DFT results

Calculations on Cd3HgSe2STe (#8) with r²SCAN+D3(BJ)-ATM yield a hole mass (harmonic mean over directions) of 0.189 m_e and an energy of mixing from Cd3HgSe3Te and Cd3HgS3Te in the Cm structure of 0.455 meV/atom.
Calculations on HfGeO4 (#65) with rMS-RPBEl yield a hole mass (harmonic mean over directions) of 1.722 m_e.
Calculations on CaAl2Te2Se2 (#30) with PBEsol yield a hole mass (harmonic mean over directions) of 0.569 m_e, a shear modulus (Hill average) of 17.70 GPa, a Young's modulus (Hill average) of 44.86 GPa, a Poisson's ratio (Hill average) of 0.267 and a longitudinal speed of sound in a polycrystal of 3.558 km/s.
Calculations on Sc2SnSe4 (C2/m) with r2SCAN yield a hole mass (harmonic mean over directions) of 0.510 m_e.
With TASK, we obtain for Ba2AlBiO6 (#225) (remark: doubtful) a hole mass (harmonic mean over directions) of 1.032 m_e.
Calculations on RbLiMg3O4 (#8) with r2SCAN (remark: doubtful) yield a hole mass (harmonic mean over directions) of 1.975 m_e.
With r2SCAN, we obtain for Mg2HgO3 (#166) a hole mass (harmonic mean over directions) of 1.149 m_e.
With mBEEF, we obtain for Ba2AuN (R3m) a hole mass (harmonic mean over directions) of 1.345 m_e.
Calculations on HfSiGe2O8 (#35) with LDA yield a hole mass (harmonic mean over directions) of 1.573 m_e.
With BEEF-vdW, we obtain for CsScTe2 (#194) a hole mass (harmonic mean over directions) of 0.384 m_e, a shear modulus (Hill average) of 16.06 GPa, a Young's modulus (Hill average) of 40.17 GPa, an elastic constant C11 of 45.79 GPa and an elastic constant C12 of 16.89 GPa.
Calculations on AgBS2 (#4) with AK13 (remark: doubtful) yield a hole mass (harmonic mean over directions) of 1.663 m_e.
Calculations on orthorhombic perovskite YInO3 with r2SCAN yield a hole mass (harmonic mean over directions) of 1.190 m_e and a highest zone-centre vibration of the computed cell of 630.3 cm⁻¹.
Calculations on Ti2SiGeO8 (#119) with r²SCAN-L yield a hole mass (harmonic mean over directions) of 2.096 m_e.
With r2SCAN, we obtain for Cd2HgSTe2 (#119) a hole mass (harmonic mean over directions) of 0.117 m_e.
With rev-vdW-DF2, we obtain for BaZrAsPO8 (#8) (remark: doubtful) a hole mass (harmonic mean over directions) of 4.242 m_e.
With PBEsol, we obtain for Ca4SrO5 (#87) (remark: doubtful) a hole mass (harmonic mean over directions) of 0.838 m_e.
With r²SCAN+D3(BJ)+SOC, we obtain for CdHgZn2Te4 (#111) a hole mass (harmonic mean over directions) of 0.125 m_e.
Calculations on Pb2HfZrO6 (#1) with r2SCAN yield a hole mass (harmonic mean over directions) of 0.792 m_e and a highest zone-centre vibration of the computed cell of 781.9 cm⁻¹.
With BLYP, we obtain for Sc3InGa2N6 (#156) a hole mass (harmonic mean over directions) of 0.512 m_e.
Calculations on AuScO2 (#166) with HSE06 (remark: doubtful) yield a hole mass (harmonic mean over directions) of 0.392 m_e.
Calculations on BaInAlTe4 (P4/nbm) with TASK yield a hole mass (harmonic mean over directions) of 0.634 m_e.
Calculations on Sr2AuN (#166) with HSE06 (remark: doubtful) yield a hole mass (harmonic mean over directions) of 1.533 m_e.
Calculations on RbMgBiBr6 (#149) with LAK yield a hole mass (harmonic mean over directions) of 3.635 m_e.
With r2SCAN, we obtain for Sr2PbGeO4 (#25) (remark: doubtful) a hole mass (harmonic mean over directions) of 2.680 m_e.